First-principles data

With r2SCAN+U, we obtain for triclinic ZnFe(CO3)2 (P-1, #2) a shear modulus of 49.9 GPa, a Young's modulus of 133 GPa, a Poisson ratio of 0.33, a density of 4.19 g/cm³, a hydrostatic bulk modulus of 124 GPa and a universal anisotropy index of 0.68.
With r²SCAN, we obtain for monoclinic TiPdSi (P2_1/m, #11) an electrons per atom (filled shells, Ti 3d) of 2.9, a band centre from the Fermi level (filled shells, Ti 3d) of -1.98 eV, an electrons per atom (filled shells, Pd 4d) of 9.2, a band centre from the Fermi level (filled shells, Pd 4d) of -4.43 eV, an electrons per atom (filled shells, Si 3p) of 3.1 and a band centre from the Fermi level (filled shells, Si 3p) of -3.68 eV.
With HSE06, we obtain for Heusler Ru2CrSn a theoretical least direct gap of 0.20 eV.
With r²SCAN, we obtain for hexagonal Y3Pt2ZnIn3 (P-62m, #189) a width of hyperbolic range of 0.00 eV and a mean interband ε2 from 800 to 2500 nm of 33.
With HSE06, we obtain for trigonal CsNaSbCl6 (P312, #149) a sizes of the largest moments within atomic spheres (Sb) of 0.19 μB and a sizes of the largest moments within atomic spheres (Cl) of 0.10 μB.
Calculations on orthorhombic Y3Au4Zn2 (Amm2, #38) with r²SCAN (remark: metallic, and in good metals electrons carry most of the heat) yield a bulk over shear modulus of 3.26, a longitudinal sound speed of 3.63 km/s, a transverse sound speed of 1.70 km/s, a mean sound speed of 1.91 km/s, a Debye temperature of 207 K and a minimum lattice thermal conductivity of 0.52 W/(m K).
Calculations on tetragonal Y2ZrPt2 (P4/mbm, #127) with r²SCAN yield an interband ε2 (0.5 eV) of 53, an interband ε2 (0.75 eV) of 37, an interband ε2 (1 eV) of 40, an interband ε2 (1.25 eV) of 27, an interband ε2 (1.5 eV) of 23 and an interband ε2 (2 eV) of 20.
Calculations on CoPt2Sn4 (R-3m) with r²SCAN yield a theoretical band gap of 0.00 eV.
With r²SCAN, we obtain for Ti5AuSn3 (Ima2) a states at Fermi level with spin-orbit coupling of 0.69 per eV per atom.
Calculations on monoclinic KCrUO6(NO3) (P2_1/c, #14) with r²SCAN yield a mean Bader basin volume (K) of 20.6 Å³, a mean Bader basin volume (Cr) of 7.3 Å³, a mean Bader basin volume (U) of 14.7 Å³, a mean Bader basin volume (N) of 6.1 Å³ and a mean Bader basin volume (O) of 17.4 Å³.
Calculations on monoclinic Ra2CaPuO6 (C2/m, #12) with r²SCAN yield an energy above hull of 0.0 meV/atom, a cohesive energy of 5.59 eV/atom, a density of 8.29 g/cm³ and a formation energy with spin-orbit coupling of -3.116 eV/atom.
With r2SCAN+rVV10, we obtain for monoclinic Sr2PtBr (P2_1/m, #11) an absorption of a small sphere in water (400 to 700 nm) of 20 μm²/μm³ and an absorption of a small sphere in water (700 to 1350 nm) of 11 μm²/μm³.
With r2SCAN+rVV10, we obtain for hexagonal Ba3Sr3Sb2As4 (P-62m, #189) an electrons per atom (filled shells, As 4s) of 1.8, a band centre from the valence band top (filled shells, As 4s) of -9.85 eV, an electrons per atom (filled shells, As 4p) of 4.5 and a band centre from the valence band top (filled shells, As 4p) of -1.77 eV.
With r²SCAN, we obtain for Nd2TeO6 (P212121) a shear modulus of 57.2 GPa, a Young's modulus of 150 GPa, a Poisson ratio of 0.31, a density of 6.54 g/cm³, a hydrostatic bulk modulus of 128 GPa and a universal anisotropy index of 0.10.
With r²SCAN, we obtain for La2PdAu3Ge4 (P4mm) an interband ε2 (3 eV) of 12 and an interband ε2 (5 eV) of 7.2.
With r²SCAN, we obtain for monoclinic RbTl2TaF8 (P2/m, #10) an energy of formation of -2.91 eV per atom.